1. reactant complex of the gas-phase reaction Ru(C2H5)Cp(CO)2 + Si(OH)3(Si(OH)3) → Ru(Si(OH)3)(C2H5)(CO)2 + Si(OH)3(cyclo[CHCHCHCHCH]), singlet; second reactant: a molecular model of an oxygen vacancy, which is an Si-Si bond; surface modeled: silica: ωB97X-D3(BJ) Si–C distance (bond formed in the reaction) 4.08 Å, Si-C Mayer bond order (bond formed by the reaction) 0.00
2. bcc W Σ5 (310)[001] symmetrical tilt grain boundary with Re impurity, solute coverage of one atom per 0.79 nm²: RPBE (remark: the same calculation in r2SCAN missed its lab check) minimum segregation energy over all sites, relative to a substitutional site in bulk W (negative if bound) -0.39 eV
3. monoclinic ZrO2 (space group P21/c), As on O's site, threefold O site, charge +5, As relaxed off the site, like an interstitial beside a vacancy: r2SCAN interatomic distance between As and the 4th nearest of the oxygen atoms neighboring it or its starting position 1.98 Å, longitudinal spring constant between arsenic and its 4th nearest oxygen atom among the neighbors of its relaxed and initial positions 1.5 eV/Å², shortest As–Zr distance among the neighbors of As and of its initial site 2.64 Å, As–Zr bond-stretching force constant (closest Zr atom among the neighbours of As and of its original site) 11.1 eV/Å², interatomic distance between As and the 5th nearest of the oxygen atoms neighboring it or its starting position 2.98 Å, longitudinal spring constant between arsenic and its 5th nearest oxygen atom among the neighbors of its relaxed and initial positions 0.1 eV/Å²
4. the reactant complex of the gas-phase ligand exchange Ta(C2H5)F4 + Zn(C2H5)2 → Ta(C2H5)2F3 + Zn(C2H5)F, singlet: ωB97X-D3(BJ) ΔS(298 K, 1 bar) relative to separated reactants -181.0 J/(mol K), net charge of the first reactant fragment from Hirshfeld population analysis -0.10 e
5. monoclinic gallium(III) oxide, substitutional Se impurity at the O site (SeO), charge +1, spin 1/2, on the O site with 3 Ga at a mean 1.91 Å, about C1 symmetry, nucleus: O with 3 Ga at 1.85 to 1.93 Å, 3.26 Å from the atom with the most spin: r²SCAN on HSE06 geometries (remark: this charge is never the stable one) e²qQ/h for ¹⁷O 6.70 MHz, local spin population from Voronoi analysis 0.038 electrons
6. monoclinic HfO2, space group P21/c, with Al on 12.5% and W on 6.25% of cation sites, no applied stress, one SQS realization with cell contents Hf26Al4W2O64: PBEsol (remark: not checked against measurements) smallest of the three pseudocubic lattice parameters 5.054 Å, length of the middle pseudocubic axis 5.091 Å, largest of the three pseudocubic cell lengths 5.281 Å
7. transition state of the gas-phase abstraction ScCp2Cl + SiH3 → ScCp2 + SiH3Cl, reaction path with 2S+1 = 2: ωB97X-D3(BJ) d(Sc–Cl) of the breaking bond 2.70 Å, Sc-Cl Mayer bond order (breaking bond) 0.45, interatomic distance R(Si-Cl) of the incipient bond 2.27 Å, Mayer bond order of the forming Si-Cl bond 0.69
8. Sn in place of one Mo atom 4.6 Å below the Mo/Si-terminated tetragonal MoSi2(110) surface: r²SCAN+rVV10 on rescaled rev-vdW-DF2 geometries (remark: the same calculation in rev-vdW-DF2 missed its lab check on pure metals) Sn-for-Mo substitution energy vs. α-Sn(s) and Mo(s) 6.08 eV
9. a-In-Ga-O (cation ratio In:Ga = 1:5), O atom (bonded to 3 Ga; 2.86 Å from the defect) at an O vacancy (charge +2; the missing O was bonded to 1 In and 2 Ga; nearest metals In at 2.3 Å, Ga at 2.5 Å, Ga at 2.9 Å, Ga at 3.1 Å and Ga at 3.3 Å): HSE06 on r²SCAN geometries (remark: such values missed their lab check; a learned potential made the glass; includes a lasting rearrangement of the glass) ¹⁷O C_Q 4.33 MHz
10. Si3Ge (P-4m2) with In on 0.521% of the Si sites (1.9×10²⁰ cm⁻³), ordered alloy, periodic array of neutral dopants, site beside 2 Si and 2 Ge, at the undoped r2SCAN lattice, site symmetry mm2, no spin-orbit coupling: r2SCAN (remark: not checked against measurements; another form is close in energy, and other methods may prefer it) hole Fermi energy (Ev − EF) with the acceptors replaced by host atoms and their holes compensated by jellium 0.124 eV
11. monoclinic hafnia, Ti–Li complex (Ti(Hf)–Li(i)), charge -1, spin 1, about C1 symmetry, nucleus: Ti with 7 O at 2.09 to 2.38 Å and 1 Li at 2.31 Å, part of the defect and with the most spin: DD-PBE0 on HSE06 geometries (remark: transition-metal guests' couplings missed their lab check; much of the isotropic part may be the PAW potential's error; the orbital term is left out, and may be large) A_iso(⁴⁷Ti) 38.0 MHz
12. alpha-aluminum oxide (space group R-3c), Si–H complex (Si(Al)–H(i)), total magnetic moment 1 μB for q = -1 and 0 μB for q = -2, metastable configuration at q = -1: DD-r²SCAN (remark: it has rearranged away from the named sites; such values missed their lab check) vertical transition energy for radiative electron capture, initial charge state -1 0.13 eV, Franck-Condon photoionization energy for electron release from charge -2 4.73 eV, vertical photoluminescence energy for hole capture at charge -2 5.42 eV, vertical photoionization energy for hole emission from charge state -1 10.02 eV
13. beta-silicon nitride, C–vacancy complex (CN–VN), N sites: CN = 3 to Si, d_avg = 1.73 Å, and CN = 3 to Si, d_avg = 1.74 Å, M = 1 μB (q = +1), 0 μB (q = 0), metastable at q = +1: HSE06 (remark: one charge is never the lowest (negative U); one vibration describes it poorly; from an extrapolated curve; such barriers missed their lab check, and real ones can be far lower) classical thermal barrier for hole capture from the 1D configuration-coordinate model, starting charge state 0 0.00 eV
14. H adsorbed on the Al/Sc-terminated (111) surface of Al3Sc with 6.0 preadsorbed I atoms per nm², surface cell area 1.16 nm²: RPBE//rev-vdW-DF2 (remark: the same calculation in rev-vdW-DF2 missed its lab check on clean surfaces) formation energy referenced to gas-phase H2 -0.13 eV, change in adsorption energy relative to the clean surface (positive = weaker binding) 0.18 eV
15. amorphous In-Ga-Zn-O (In:Ga:Zn = 1:3:2), In atom (bonded to 6 O; 3.98 Å from the defect) at interstitial H (charge -1; as H on metal; nearest metals Zn at 1.7 Å, Zn at 1.7 Å, Ga at 2.6 Å, Ga at 3.0 Å and Zn at 3.6 Å): r2SCAN (remark: not checked against measurements; a learned potential made the glass; usually not the lowest form at this charge; without the cell's charged background, about 0.2 eV higher per unit of positive charge; with the core hole its sign may differ) In 1s binding energy shift in the initial-state approximation, relative to the In mean in the pristine film -0.15 eV, initial-state contribution to the In 1s binding energy shift, referenced to the same atom with no defect present 0.08 eV
16. ZrSSe-on-GaSe bilayer, AbbA AcB stacked, with the ZrSSe layer ordered S-Zr-Se upward, anion positions in capital letters, lowest plane first, strained to remove the lattice mismatch: HSE06-D3(BJ) on r²SCAN+rVV10 geometries (remark: not checked against measurements; sensitive to the layer spacing, which this method didn't relax) sliding energy relative to the AbbA BaC registry 96.42 meV per unit cell